Simulation summary

When Co segregant at the N-terminated Ir(111)/TiN(111) coincidence interface (energetically preferred site, 1.02 nm² of interface per solute atom, 16:13 surface cells matched at 13.9°, mismatch strain of 0.8% and 0.8% taken up by TiN) is calculated with r2SCAN meta-GGA (remark: an idealized interface, with no sites tried inside the TiN), the shortest Co-N distance from the solute is 2.27 Å, the shortest Co-Ir distance from the solute is 2.51 Å, the shortest Co-Ti distance from the solute is 2.91 Å, the Bader charge of the Co solute is 0.72 e, the Hirshfeld magnetic moment of the Co solute is 1.98 μB and the Voronoi volume of the Co solute is 13.7 Å³.